## bare monoclinic ZrO2(-111), surface Zr atom (bonded to 6 O, and to F of the adsorbate; 0.8 Å below the adsorbate-free surface's top heavy atom; one of 2 alike) beside reacted CF2 (split into CF (on O and Zr) and F (on Zr)), coverage 0.75 per nm²
r2SCAN on r2SCAN+rVV10 geometries results
remark: other products may be lower
ground-state partial charge on Zr from Bader analysis: 2.66 e
Bader charge on core-ionised Zr, counting the hole's positive charge: 2.71 e
initial-state Zr 3d5/2 CLS range over like atoms (max − min): 0.12 eV

## m-hafnia, defect pair of substitutional zirconium on the hafnium site and substitutional nitrogen on the oxygen site (Zr_Hf–N_O), charge -1, on the O site with 4 Hf at 2.14 to 2.25 Å, atom: Zr with 6 O at 2.06 to 2.28 Å and 1 N at 2.17 Å, part of the defect
DFT-r2SCAN results
ground-state q_Bader(Zr): 2.61 e

## zirconium trialuminide (I4/mmm), D0_23 structure
DFT-r2SCAN results
Bader charge of Zr on the site beside 12 Al: 0.81 e
Bader charge of Al on the site beside 8 Al and 4 Zr, the lower of its 2 distinct values: -0.33 e
net Bader charge of Al on the site with 8 Al and 4 Zr nearest neighbors, higher of 2 distinct values: -0.23 e
net Bader charge of Al on the site with 4 Zr and 8 Al nearest neighbors: -0.25 e

## a-SiO2 (4.1 OH/nm²), Zr atom (in C5H5Zr; bonded to 5 C, and to 3 O of the surface) of the adsorbed product of the step O-H* + (O)2Zr(C5H5)(NMe2)* → (O)3Zr(C5H5)* + HNMe2 (earlier: ZrCp(NMe2)3 binds at O-H and loses NMe2 as HNMe2, then the grafted group loses NMe2 as HNMe2 to another O-H), adsorbed at an areal density of 0.69/nm²
r2SCAN on r2SCAN+rVV10 geometries results
remark: one small patch, and a learned potential made the glass; the surface is metastable, as it has a lower form; the product may have lower forms
ground-state partial charge on Zr from Bader analysis: 2.49 e
Bader charge on core-ionised Zr, counting the hole's positive charge: 2.45 e
Bader electron gain ΔN of the adsorbate in response to core ionization (overestimates the transferred charge): 0.54

## one Zr atom on free-standing monolayer 1H-MoTe2 with one Te vacancy in the upper face, where it lands from below
r2SCAN+rVV10 results
net Bader charge of Zr: 1.12 e
Hirshfeld spin population of Zr, N↑ − N↓: 1.64 μB
M_tot: 4 μB
nearest-neighbour Zr–Te distance: 2.78 Å
nearest-neighbour Zr–Mo distance: 3.43 Å

## tantalum mononitride (P-62m), vacancy-mediated migration of zirconium, substituting for Ta, as a complex with a vacant Ta site
DFT-r2SCAN results
Q_Bader(Zr), lowest-energy state: 1.96 e
μ(Zr) in the lowest-energy state: 0 μB
defect relaxation volume in the ground state: -0.5 Å^3
minimum Zr-N distance in the ground state: 2.22 Å

## zircon (ZrSiO4), substitutional phosphorus on the silicon site (P_Si), q = -1
DFT-r2SCAN results
Bader effective charge of an individual Zr atom at a distance of 4.1 Å from the defect center: 2.69 e
⟨q_Bader⟩ over 2 O atoms at 4.6 Å from the defect centre: -1.48 e
Bader effective charge of an individual Zr atom at a distance of 5.1 Å from the defect center: 2.74 e

## Zr substituting for Ru in amorphous Ru50Zr50, mean across local environments, one per site
DFT-r2SCAN results
remark: a learned potential made the glass
net Bader charge of Zr: 0.88 e
volume assigned to zirconium by Bader partitioning of the charge density: 16.8 Å^3
magnetic moment of the zirconium atom, m(Zr): 0 μB
nearest-neighbour distance from Zr: 2.54 Å

## ordered Hf0.5Zr0.5O2 (Pc), defect pair of substitutional gallium on the hafnium site and substitutional carbon on the oxygen site (Ga_Hf–C_O), polar orthorhombic, layer-by-layer Hf/Zr ordering on (001), defect charge -3, O site (nearest neighbors: 2 Hf at 2.12–2.24 Å, 2 Zr at 2.15–2.26 Å)
DFT-r2SCAN results
Bader effective charge of an individual Zr atom at a distance of 2.8 Å from the defect center: 2.50 e
Bader effective charge of an individual Hf atom at a distance of 2.8 Å from the defect center: 2.54 e
⟨q_Bader⟩ over 2 O atoms at 3.0 Å from the defect centre: -1.33 e
Bader effective charge of an individual O atom at a distance of 3.3 Å from the defect center: -1.35 e
Bader effective charge of an individual O atom at a distance of 3.5 Å from the defect center: -1.33 e
⟨q_Bader⟩ over 2 O atoms at 3.6 Å from the defect centre: -1.34 e

## an extra Zr atom in amorphous TaC, relaxed from the largest voids, mean over sites
DFT-r2SCAN results
remark: a learned potential made the glass
Bader charge of Zr at rest: 1.64 e
Bader volume of Zr at rest: 13.0 Å^3
on-site magnetic moment of zirconium in its relaxed configuration: 0 μB
distance from Zr to its nearest neighbor at rest: 2.21 Å